Q: What does DD-r²SCANH give for lithium fluoride (-1.6% isotropic strain within the (110) plane)?
A: The calculated smallest direct gap is 15.70 eV.
Experimentally, unstrained LiF (Fm-3m) has a band gap of 13.6 eV (direct, at zone centre).

Task: estimate the HSE06 result for GeKMg$_3$P$_4$Rb (P2) (uniaxial [001] strain of +2.4%, laterally clamped).
Answer: calculated smallest direct gap 1.998 eV, energy relative to the unstrained cell 1.507 meV/atom and uniaxial stress, positive in tension 0.762 GPa